Crystal	Symmetry	System	Functional	Remark	Result
wurtzite GaN	P63mc	interstitial N, charge +1, spin 1, about Cs symmetry, nucleus: Ga with 4 N at 1.90 to 1.96 Å, 1.96 Å from the atom with the most spin, mean of 3 alike	HSE06	the isotropic part lacks core polarization	smallest-magnitude principal value of the ⁶⁹Ga hyperfine tensor 35.5 MHz; intermediate-magnitude principal value of the ⁶⁹Ga hyperfine tensor 35.9 MHz; ⁶⁹Ga principal hyperfine coupling constant (largest in magnitude) 67.9 MHz
B1 N1	#216	vanadium substitutional on B, ground-state structure at each charge state q	DD-r2SCAN	not checked against measurements	(0/+1) level relative to the valence band maximum 2.16 eV; pressure coefficient of the (+1/0) charge transition level with respect to the valence band edge 5 meV/GPa; pressure dependence of the (+1/0) level depth below E_C, d(E_C − E_T)/dP -1 meV/GPa